Simulation summary

| compound | case | theory | remark | result |
|---|---|---|---|---|
| TiCl4/Si2H6 thermal ALD process for TiSi2 on Si-terminated C49 TiSi2(021) (a < c < b setting) | doses: 10 Pa for 2 s then 100 Pa for 10 s, with 5 s purges | a mean-field microkinetic model on optB88-vdW//rev-vdW-DF2 (worse than guessing on published processes) | this model missed its lab check; some by-products' volatility is assumed; self-limited growth | net Si growth per cycle (300 °C) 0.69 atoms/nm²; net Ti growth per cycle (300 °C) 0.35 atoms/nm²; net Si growth per cycle (400 °C) 3.7 atoms/nm²; net Ti growth per cycle (400 °C) 1.8 atoms/nm² |
| TaSi2 growth on the Si-terminated TaSi2(10-12) surface by thermal ALD with sequential pulses of Ta(N(CH3)2)5 and then SiH3Cl | doses: 10 Pa for 2 s then 100 Pa for 10 s, with 5 s purges | a mean-field microkinetic model on optB88-vdW//rev-vdW-DF2 (worse than guessing on published processes) | this model missed its lab check; the model has no sink for the precursor's carbon, so any that stays limits growth; saturation is unsure, as dense layers rebuild the surface; no growth of TaSi2, with solid Si3N4 favoured; that may be false, as this functional puts deposition too far uphill | net Si growth per cycle (100 °C) 0.00 atoms/nm²; net Ta growth per cycle (100 °C) 0.00 atoms/nm² |
| three-step thermal ALD of WSi2 with WF6, SiCl4 and H2 pulses, in that order, on Si-terminated tetragonal WSi2(112) | doses: 10 Pa for 2 s then 100 Pa for 10 s then 100 Pa for 10 s, with 5 s purges | a mean-field microkinetic model on RPBE//rev-vdW-DF2 (worse than guessing on published processes) | this model missed its lab check; some by-products' volatility is assumed; saturation is unsure, as dense layers rebuild the surface; no growth of WSi2; that may be false, as this functional puts deposition too far uphill; not yet steady | net Si growth per cycle (100 °C) 0.00 atoms/nm²; net W growth per cycle (100 °C) 0.00 atoms/nm²; net Si growth per cycle (200 °C) -0.013 atoms/nm²; net W growth per cycle (200 °C) 0.00 atoms/nm²; net Si growth per cycle (300 °C) -0.12 atoms/nm²; net W growth per cycle (300 °C) 0.042 atoms/nm² |